DFT results

formula	symmetry	system	method	remark	result
HfZrO₄	Pc	tantalum substituting for hafnium neighboring interstitial hydrogen (Ta(Hf)–Hᵢ), polar orthorhombic phase, Hf and Zr in alternate (001) planes, charge -1, spin 1/2, about C1 symmetry, nucleus: O with 1 Ta at 2.05 Å, 2 Zr at 2.05 to 2.13 Å and 1 H at 2.28 Å, 2.05 Å from the atom with the most spin	PBEsol on HSE06 geometries	-	isotropic ¹⁷O hyperfine coupling a -2.98 MHz; axial ¹⁷O hyperfine coupling b (A∥ = a + 2b) -4.77 MHz; quadrupole coupling eQVzz/h of ¹⁷O 2.25 MHz; net spin on the atom (in its Voronoi cell) 0.052 electrons
amorphous Ga-Zn oxide (Ga:Zn = 1:1)	-	O atom (bonded to 1 Ga and 2 Zn; 2.94 Å from the defect) at an O vacancy holding one H (charge +1; as H on metal; the missing O was bonded to 1 Ga and 2 Zn; nearest metals Ga at 1.7 Å, Zn at 2.0 Å, Zn at 2.2 Å, Zn at 2.9 Å and Zn at 3.8 Å)	r²SCAN	not checked against measurements; a learned potential made the glass; without the cell's charged background, about 0.2 eV higher per unit of positive charge; with the core hole its sign may differ	initial-state O 1s binding-energy shift (relative to its element's mean in the defect-free film) -0.16 eV; initial-state O 1s binding-energy shift (relative to the same atom without the defect) 0.16 eV
gas-phase ion-pair formation e⁻ + GaMe2(hmds) → GaMe2⁺ + hmds⁻ + e⁻	-	hmds: bis(trimethylsilyl)amido	B2GP-PLYP-D3(BJ)//ωB97X-D3(BJ)	not checked against measurements	thermochemical threshold energy at 0 K 7.56 eV
hafnon (HfSiO₄)	-	boron substituting for silicon neighboring phosphorus substituting for silicon (B(Si)–P(Si)), charge +1, spin 1/2, about Cs symmetry, nucleus: B with 4 O at 1.45 to 1.62 Å, part of the defect, 1.62 Å from the atom with the most spin	r2SCAN on HSE06 geometries	in a test radical the isotropic part was over 25% off the all-electron value	isotropic ¹¹B hyperfine coupling a -16.0 MHz; axial ¹¹B hyperfine coupling b (A∥ = a + 2b) 2.26 MHz
gas-phase dissociation CoCp(NCMe) → Co(NCMe) + Cp	-	NCMe: acetonitrile	B2GP-PLYP-D3(BJ)//ωB97X-D3(BJ)	not checked against measurements; a ground state's spin is unsure; spin-contaminated	bond dissociation energy at 0 K 3.30 eV
bare β-Si3N4(0001)	-	C atom (in C2H5; bonded to 2 H and C, and to Si of the surface) of reacted C2H6 (split into C2H5 (on Si) and H (on N)), coverage 0.67 per nm²	PBEsol ΔSCF on r2SCAN+rVV10 geometries	its lab check passed, but had no case like this; the surface is metastable, as it has a lower form; other products may be lower	core-level C 1s binding energy (from the vacuum level of the adsorbate-free surface, calibrated to one measured line) 289.27 eV
bare (110)-oriented Mo	-	band of the C-H stretch of CH3 bonded to N (the lower in wavenumber of 2 such; 2 modes per cell) at the reacting site before the step NMe2* + H* → HNMe2 (earlier: HNMe2 dissociates at a bond to H), cell area 1.1 nm²	rev-vdW-DF2	such values missed their lab check in r2SCAN+rVV10	harmonic wavenumber (intensity-weighted mean) 2784 cm-1
layered hexagonal (held flat) ZnO with Li on 25% of the cation sites and Ga on 25% of the cation sites	-	stress-free, one quasi-random Zn24Li12Ga12O48 cell	r²SCAN	not checked against measurements	energy relative to the wurtzite phase 77.2 meV per formula unit
amorphous GaZnO_x (Ga/Zn = 1/5)	-	O atom (neighbours Zn at 1.97 Å (which has 3 O), Zn at 1.98 Å (4 O), Zn at 1.98 Å (3 O), Zn at 1.98 Å (4 O); 2.65 Å from the defect) at an O vacancy (charge 0; the missing O was bonded to 4 Zn; nearest metals Zn at 1.5 Å, Zn at 1.8 Å, Zn at 1.9 Å, Zn at 2.5 Å and Zn at 3.3 Å), 1 eV broadening, energies calibrated against the measured ZnO peak	r2SCAN with a full core hole	such values missed their lab check; a learned potential made the glass	onset of the O K-edge absorption (where the cross-section reaches 0.25 Mb) 531.77 eV; centroid of the O K-edge absorption (over 528 to 548 eV) 538.90 eV; peak energy of the O K-edge absorption (1st of 3 peaks) 533.3 eV; peak energy of the O K-edge absorption (2nd of 3 peaks) 538.0 eV; peak energy of the O K-edge absorption (3rd of 3 peaks) 542.9 eV
EtCp adsorbed on Al-terminated Ni2Al3(10-11)	-	-	rev-vdW-DF2	-	net Bader charge on the adsorbate -1.93 e; work function change on adsorption (one adsorbate per 1.21 nm²) -0.18 eV; highest harmonic wavenumber of the adsorbate 3083 cm-1
the reaction SiHCl3* → SiHCl2* + Cl* on Si-terminated NiSi2(111) precovered with 8.7 Cl per nm²	-	1.15 nm² cell	r2SCAN+rVV10//rev-vdW-DF2	the same calculation in rev-vdW-DF2 missed its lab check on clean surfaces' barriers; the surface itself rearranges; the layer rearranges into a higher form than its reference, and a lower one may exist; an adsorbed state may be short-lived; the barrier may be too high, as the path starts above the reactants' lowest state	reverse activation barrier from the separately adsorbed products 1.10 eV
P21/c HfO₂ with 6.25% of the cations replaced by Y, charge-balanced by O vacancies at 1.56% site concentration	-	εxx = εyy = +1% referred to the polar phase's (001) plane, this phase's own lowest-energy orientation, one SQS realization, Hf₃₀Y₂O₆₃	HSE06 on r2SCAN+rVV10 geometries	not checked against measurements	highest filled level relative to the polar Pca21 film's (aligned at the anions) -0.05 eV; lowest empty level relative to the polar Pca21 film's (aligned at the anions) 0.17 eV